Calculated properties

Crystal  Space group  System  Theory  Remark  Result
PbBPO5  P3121  neutral O interstitial, 24-atom cell, from the pure elements  MACE-MPA-0 (machine-learned potential)  -  energy of formation 1.26 eV
triclinic Nb6WC2N5  P1  neutral niobium-site vacancy (site 5 of 6), supercell size: 28 atoms, reference: pure elements  r2SCAN meta-GGA  -  energy of formation 5.11 eV
GdPtP  -  (11-20)-oriented film, ~10 Å thick  r2SCAN meta-GGA  -  workfunction 3.94 eV
SnSi3  P3m1  Al substituting for Sn (site 2 of 2), 1 in 8  AM05  -  density of states within about 0.4 eV of the Fermi energy 0.107 states/eV per atom
tetragonal Ag2FeCuAs2O8  P-4  -  DFT (PBEsol)  -  density of states within about 0.4 eV of the Fermi energy 0.246 states/eV per atom; spin polarisation of the electronic states near the Fermi level -75.58 %; largest atomic spin magnetic moment 3.508 μ_B; ΔE_mix vs. I-4 AgCuAsO4 and I-4 AgFeAsO4 -12.20 meV per atom
monoclinic Co4Ni3Pt2Cu  Cm  -  PET-OMat-S (machine-learned potential)  -  volume 12.1 Å3/atom
hexagonal FePt3  P63/mmc  neutral interstitial hydrogen, 24-atom cell, Pt-rich growth conditions  r²SCAN+rVV10  doubtful: it includes the strain energy of another functional's geometry  energy of formation 0.53 eV
monoclinic Cr2ZrS4 (001) surface  C2/m  thickness t = 5.4 Å  LDA+SOC  -  total magnetic moment per atom 0.43 μB/atom
rhombohedral KNaLiAu3P2  R3m  -  DFT (PBEsol)  doubtful: the cell and its end members may not have kept one structure  ΔE_mix vs. R-3m KNa2Au3P2 and R-3m KLi2Au3P2 4.948 meV per atom
monoclinic MnAg7AuCu2  Cm  -  r2SCAN meta-GGA  -  volume 16.1 Å3/atom
tetragonal digallium pentatelluride  I4/m  sodium atom occupying a tellurium lattice site (4-fold site), site fraction 1/20  PBEsol+D3(BJ)  doubtful: it includes the strain energy of another functional's geometry  substitution energy E_sub -0.85 eV
Bi2Se2Te  -  sulfur atom occupying a selenium lattice site (3-fold site) in a sheet, 25% S-doped  DFT (PBEsol)  doubtful  electron affinity χ 4.50 eV
tetragonal Ba2Ca4Bi3F2  I4/mmm  neutral interstitial hydrogen, calculated in a cell of 33 atoms  vdW-DF3-opt1  -  density of states within about 0.4 eV of the Fermi energy 0.470 states/eV per atom
In4AsSb3  C2/m  (010) surface, 8.3 Å film  DFT (PBEsol)  -  density of states within about 0.2 eV of the Fermi energy 0.536 states/eV per atom
orthorhombic PtSi2  Pnnm  tin atom occupying a platinum lattice site, site fraction 1/8  DFT (PBEsol)  -  substitution energy E_sub 2.63 eV
rhombohedral Sc3Rh4Cu (10-10) surface  R-3m  thickness t = 6.4 Å  HSE12  -  computed energy gap 0.00 eV
tetragonal lanthanum diantimonide (100) surface  P4/nmm  thickness t = 4.5 Å  N12  doubtful  density of states within about 0.2 eV of the Fermi energy 0.590 states/eV per atom
tetragonal SrMg2PtIn  I4mm  mercury atom occupying an indium lattice site, site fraction 1/5  DFT (PBEsol)  -  density of states within about 0.4 eV of the Fermi energy 0.513 states/eV per atom
monoclinic Sn4Se3S2  Cm  -  DFT (PBEsol)  -  density of states within about 0.4 eV of the Fermi energy 0.418 states/eV per atom; ΔE_mix vs. I4/m Sn4S5 and I4/m Sn4Se5 5.385 meV per atom
Ni3Cu  Imm2  (100) surface, 3.7 Å film  r2SCAN meta-GGA  -  density of states within about 0.2 eV of the Fermi energy 0.887 states/eV per atom; largest atomic spin magnetic moment 0.904 μ_B
orthorhombic TaPt (010) surface  Cmcm  thickness t = 10.4 Å  r2SCAN meta-GGA  -  density of states within about 0.2 eV of the Fermi energy 0.847 states/eV per atom
In6N5As  Cm  neutral H interstitial, 36-atom cell, from the pure elements  SevenNet-l3i5 (machine-learned potential)  -  energy of formation -0.01 eV
orthorhombic Hf3AlN  Cmcm  tantalum atom occupying a hafnium lattice site (15-fold site), site fraction 1/18  r²SCAN+SOC  doubtful: it includes the strain energy of another functional's geometry  substitution energy E_sub 0.57 eV
orthorhombic Sr2Cu3O5  Cmmm  cobalt atom occupying a copper lattice site (site 1 of 2), site fraction 1/12  r2SCAN meta-GGA  doubtful: the run may have ended in a false, metastable or unconverged electronic or spin state  density of states within about 0.4 eV of the Fermi energy 0.167 states/eV per atom; spin polarisation of the electronic states near the Fermi level -18.77 %; M_tot per cell 3.18 μ_B
trigonal Ga5AlN5As  P3m1  neutral arsenic-site vacancy, calculated in a cell of 48 atoms  r2SCAN meta-GGA  doubtful  M_tot per cell 0.250 μ_B; largest atomic spin magnetic moment 0.018 μ_B
RuIr  P-3m1  (10-10) surface, 4.7 Å film  WC  -  workfunction 5.29 eV
monoclinic Zr5Ti3Cd4Au4  Pm  -  r2SCAN meta-GGA  -  density of states within about 0.4 eV of the Fermi energy 0.653 states/eV per atom; ΔE_mix vs. P21/m Ti2CdAu and P21/m Zr2CdAu 9.348 meV per atom
tetragonal HgGaAlTe4  I-4  germanium atom occupying an aluminum lattice site, site fraction 1/5  AM05  doubtful: the moment doesn't fit the electron count, so bands are partly filled on this k-mesh  M_tot per cell 0.631 μ_B; largest atomic spin magnetic moment 0.074 μ_B
tetragonal CeMo2CSi2  P4/mmm  neutral silicon-site vacancy, supercell size: 24 atoms, reference: pure elements  GAM  -  energy of formation 3.13 eV
Pd25Ge9  P-3  Sn substituting for Ge (8-fold site), 1 in 9  r²SCAN+SOC  -  density of states within about 0.4 eV of the Fermi energy 0.412 states/eV per atom
hexagonal VRh3 (0001) surface  P63/mmc  thickness t = 12.8 Å  DFT-LDA  -  density of states within about 0.2 eV of the Fermi energy 1.058 states/eV per atom
trigonal ordered Sn0.25Ge0.6875Si0.0625  P3m1  neutral germanium-site vacancy (site 6 of 11), calculated in a cell of 48 atoms  HISS  -  density of states within about 0.4 eV of the Fermi energy 0.126 states/eV per atom